Computed values

At the WC level, an atomically thin sheet of PbSe shows an EA of 3.22 eV.

According to WC, an atomically thin sheet of GeTe has an EA of 4.54 eV.

At the SCAN level, an atomically thin sheet of Sb4S3SeTe2 (+2% uniaxial strain along the shortest lattice vector) (remark: doubtful) shows an EA of 4.67 eV.

According to rSCAN, an atomically thin sheet of NbS2Cl2 has an EA of 4.05 eV.

At the PBEsol level, a sheet of BiGaS3 shows an EA of 4.31 eV.

According to BLYP, a sheet of Mo2S3Se (+2.4% biaxial strain in its plane) (remark: doubtful) has an EA of 4.55 eV.

At the r2SCAN+rVV10 level, an atomically thin sheet of Pt3S3Te2Se (strained -1% along both in-plane axes) (remark: doubtful) shows an EA of 3.96 eV.

At the HSE06 level, an atomically thin sheet of Hf3SSe5 shows an EA of 4.80 eV.

At the PBE level, a sheet of As2Se3 (-1.6% uniaxial strain along a shortest lattice vector) shows an EA of 3.40 eV.

According to PBE, an atomically thin sheet of WSe2 has an EA of 3.55 eV.

At the PBE+D3(BJ) level, an atomically thin sheet of InOCl (strained +1.2% along both in-plane axes) shows an EA of 5.26 eV.

At the LDA level, an atomically thin sheet of InGaTe3 (remark: doubtful) shows an EA of 5.29 eV.

According to r²SCAN, a sheet of HfSSe (remark: doubtful) has an EA of 5.00 eV.

According to PBEsol, an atomically thin sheet of MgCdCl4 (+2% in-plane uniaxial strain perpendicular to the shortest lattice vector) has an EA of 3.66 eV.

At the LDA level, an atomically thin sheet of Zr2N2ClBr (remark: doubtful) shows an EA of 4.58 eV.

According to revPBE, an atomically thin sheet of Sc2Se2Te (remark: doubtful) has an EA of 4.66 eV.